Calculated properties

Formula; Symmetry; Case; Method; Remark; Result
W3NbSe2Te6; Pm; -; LDA; -; density of electronic states g(E) within roughly 0.4 eV on either side of the Fermi level 0.333 states/eV per atom
W₂Co₂CS; Pmn2₁; [010] axis strained uniaxially by +2%; PBE; -; "density of electronic states g(E) within roughly 0.4 eV on either side of the Fermi level 0.600 states/eV per atom; energy relative to the unstrained structure 0.096 meV per atom; applied uniaxial stress (σ > 0 for tension) 0.815 GPa"
AuInSn intermetallic; Amm2; [001] axis strained uniaxially by -2%; r2SCAN; -; "density of electronic states g(E) within roughly 0.4 eV on either side of the Fermi level 0.350 states/eV per atom; energy relative to the unstrained structure 1.797 meV per atom; applied uniaxial stress (σ > 0 for tension) -0.915 GPa"
daubréelite (FeCr₂S₄); -; -1.5% biaxial strain parallel to (001), zero out-of-plane strain; PBE; "not the ground state; doubtful"; "density of electronic states g(E) within roughly 0.4 eV on either side of the Fermi level 0.675 states/eV per atom; spin polarization P close to the Fermi level -34.61 %"
Ni3Ti-type HfPd₃; -; -; PBEsol; -; density of electronic states g(E) within roughly 0.4 eV on either side of the Fermi level 0.147 states/eV per atom
tantalum tungsten molybdenum nitride TaW₃Mo₂N₆; P3m1; -; LDA; -; density of electronic states g(E) within roughly 0.4 eV on either side of the Fermi level 0.505 states/eV per atom
hafnium zirconium molybdenum nitride HfZrMo₄N₆; R3; +1.6% (0001) biaxial strain; revPBE; -; density of electronic states g(E) within roughly 0.4 eV on either side of the Fermi level 0.461 states/eV per atom
Ni4B3; C2/c; -; PBEsol; -; density of electronic states g(E) within roughly 0.4 eV on either side of the Fermi level 0.447 states/eV per atom